With WC, we obtain for Hg1 Pb2 S2 Se1 [P1, #1] a computed energy gap of 0.33 eV. With r²SCAN+rVV10, we obtain for Ni1 P1 Se3 [C2/m, #12] (remark: not the ground state) a magnetic moment of 0.40 μB per atom. Calculations on CsCl-type MnPd (under biaxial strain of +1% in the (110) plane) with PET-OMat-S (machine-learned potential) (remark: not the ground state; without LO-TO splitting) yield a highest-frequency Γ mode without LO–TO splitting of 196 cm-1. With r²SCAN, we obtain for Al2 P4 Si1 Zn1 [I-42m, #121] a volume of 19.7 A^3/atom. With HSE06, we obtain for La1 N4 Sc3 [P4/mmm, #123] (cell parameters taken from YSc<sub>3</sub>N<sub>4</sub>) a computed energy gap of 0.00 eV. With PBEsol, we obtain for Co3 Ni2 Pt1 [P4/mmm, #123] an electronic density of states near the Fermi level (within about 0.2 eV) of 1.298 states/eV per atom, a spin polarization near the Fermi level of -74.55 %, a Voigt–Reuss–Hill shear modulus of 119.6 GPa, an isotropic Young's modulus in the Voigt–Reuss–Hill (VRH) scheme of 307.5 GPa, an elastic stiffness coefficient c<sub>11</sub> of 454.0 GPa and an elastic stiffness coefficient c<sub>12</sub> of 103.5 GPa. With optB88-vdW, we obtain for Al5 As1 Ga1 Sb5 [Cm, #8] a ΔH<sub>f</sub> of -0.31 eV per atom. Calculations on CaPdO3 [R-3] with PET-OMat-S (machine-learned potential) yield an elastic stiffness coefficient c<sub>44</sub> of 68.39 GPa, a Poisson's ratio (Hill) of 0.318, a longitudinal sound speed in the polycrystalline material of 6.264 km/s, a speed of sound (shear waves, polycrystal) of 3.238 km/s and a Debye temperature Θ<sub>D</sub> from the average sound velocity of 460.2 K. With r²SCAN, we obtain for Hf2RuRh [P4/mmm] an electronic density of states near the Fermi level (within about 0.2 eV) of 0.623 states/eV per atom, an average v<sub>F</sub> of 4.455 10⁵ m/s, a free-carrier plasma energy averaged over all directions of 5.270 eV, a Drude ħω_p (ab-plane component) of 5.255 eV, a Drude plasma frequency for light polarized along c of 5.301 eV and a ρ × λ (directional average) of 10.45 10⁻¹⁶ Ω m². Calculations on In2 S5 Se1 Y2 [Cm, #8] with r²SCAN+D3(BJ) yield a hole effective mass (harmonic mean over directions) of 0.841 mₑ, an ω<sub>max</sub>(Γ) of the simulation cell of 372.1 cm-1 and a mixing energy relative to YInSe<sub>3</sub> and YInS<sub>3</sub> in the P3m1 structure of 15.66 meV atom⁻¹. With PET-OMAD-S (machine-learned potential), we obtain for Al1 Ga2 N2 P1 [Cm, #8] a ΔH<sub>f</sub> of -0.61 eV per atom. With PET-OMAD-S (machine-learned potential), we obtain for Ga2 Hf1 Zr1 [Amm2, #38] a Voigt–Reuss–Hill shear modulus of 61.03 GPa, an isotropic Young's modulus in the Voigt–Reuss–Hill (VRH) scheme of 155.4 GPa, a Poisson's ratio (Hill) of 0.274, a longitudinal sound speed in the polycrystalline material of 4.612 km/s, a speed of sound (shear waves, polycrystal) of 2.575 km/s and a Debye temperature Θ<sub>D</sub> from the average sound velocity of 323.0 K. Calculations on C1 Ti1 Zr1 [P-62m, #189] with rev-vdW-DF2 (remark: doubtful: it includes the strain energy of another functional's geometry) yield a ΔH<sub>f</sub> of -0.40 eV per atom. Calculations on Br1 I1 Na2 [R-3m, #166] with WC yield a computed energy gap of 3.20 eV. With PBEsol, we obtain for RbInO2 [R-3m] (on the lattice of KInO2) a wavenumber of the lowest-lying optical phonon at the Brillouin zone centre (negative if imaginary) of 97.03 cm-1, a relative permittivity ε<sub>r</sub> (electronic contribution, averaged over directions) of 4.149, a mean long-wavelength refractive index of 2.037 and a birefringence n<sub>∥</sub> − n<sub>⊥</sub> relative to the optic axis of -0.140. With HSE06, we obtain for Al2 Cu2 Y1 Zr1 [P-6m2, #187] an electronic density of states near the Fermi level (within about 0.2 eV) of 0.651 states/eV per atom, a Voigt–Reuss–Hill shear modulus of 59.30 GPa, an isotropic Young's modulus in the Voigt–Reuss–Hill (VRH) scheme of 146.5 GPa, an elastic stiffness coefficient c<sub>11</sub> of 188.0 GPa, an elastic stiffness coefficient c<sub>12</sub> of 51.20 GPa and an elastic stiffness coefficient c<sub>13</sub> of 57.93 GPa. With PBEsol, we obtain for Mg3 Rh2 Sc3 [P-62m, #189] a computed energy gap of 0.00 eV. Calculations on C1 N1 Ta4 [P-3m1, #164] with r²SCAN yield a computed energy gap of 0.00 eV. With r²SCAN+rVV10, we obtain for HfZrPtS6 [Cm] (remark: doubtful) a CBM effective mass of 1.63 mₑ. With Stillinger-Weber (force field), we obtain for Cd3 Hg3 S2 Se4 [P1, #1] a speed of sound (shear waves, polycrystal) of 1.990 km/s and a Debye temperature Θ<sub>D</sub> from the average sound velocity of 220.7 K. With PET-OMAD-S (machine-learned potential), we obtain for As2 Nb1 P2 Ta1 [Cm, #8] (remark: without LO-TO splitting) a highest-frequency Γ mode without LO–TO splitting of 349 cm-1. With LC-ωPBE, we obtain for As1 B5 Bi2 P2 [C2, #5] (at a pressure of 5 GPa) a computed energy gap of 5.70 eV. Calculations on In5 O9 Y1 [Cm, #8] with LDA yield a CBM effective mass of 0.20 mₑ. With PBEsol, we obtain for Hf1 N4 Zr3 [Pmmm, #47] (remark: without LO-TO splitting) a highest-frequency Γ mode without LO–TO splitting of 529 cm-1. Calculations on As1 Ca3 Cl1 Mg1 Se2 [Immm, #71] with PET-OMAD-S (machine-learned potential) yield an incompressibility of 48 GPa. With r²SCAN, we obtain for Ge1 Si3 Ta8 [P422, #89] a volume of 16.2 A^3/atom. With SevenNet-0 (machine-learned potential), we obtain for Ir7 Ta1 [Fm-3m, #225] (remark: without LO-TO splitting) a highest-frequency Γ mode without LO–TO splitting of 131 cm-1. With r²SCAN, we obtain for SrLiCu2 [R-3m] a 300 K lattice-scattering resistivity in the basal plane of 9.880 micro-ohm cm, a ρ<sub>c</sub> (phonon-limited, 300 K) of 18.23 micro-ohm cm, an electron-phonon coupling constant λ of 0.211 and an average distance an electron travels between collisions at 300 K of 16.22 nm. With vdW-DF2, we obtain for CuAu-ordered CuInS<sub>2</sub> [P-4m2, #115] an incompressibility of 51 GPa. Experimentally, CuInS2 (chalcopyrite, I-42d) has a bulk modulus of 71.1 GPa. Calculations on Au1 Cl1 Rb2 [Cmcm, #63] (+2.4% strain applied along the [010] axis) with r²SCAN yield a wavenumber of the lowest-lying optical phonon at the Brillouin zone centre (negative if imaginary) of 23.80 cm-1. Calculations on Ag1 Au1 Cl6 [R-3, #148] (under biaxial strain of -0.5% in the (0001) plane) with HSE06 yield a computed minimum direct energy gap of 1.590 eV. With r²SCAN, we obtain for Hf1 N1 V2 [P4/nmm, #129] a volume of 12.7 A^3/atom.